DFT results

formula & system & functional & remark & result \\
\hline
amorphous InGaZnO$_4$ cooled from the melt at 270 K/ps & In atom (bonded to 5 O at 2.04 to 2.39 Å), quenched, defect-free, sample ID 2 & LAK on r2SCAN geometries & such values missed their lab check, which had only other elements; a learned potential made the glass & ¹¹⁵In quadrupolar coupling constant C_Q 185 MHz \\
gas-phase ion-pair formation e⁻ + AuMe(N2) → AuMe⁻ + N2⁺ + e⁻ & - & ωB97M-V//ωB97X-D3(BJ) & not checked against measurements; unsure, as CCSD(T) disagrees & thermochemical threshold E$_{th}$(0 K) 15.99 eV \\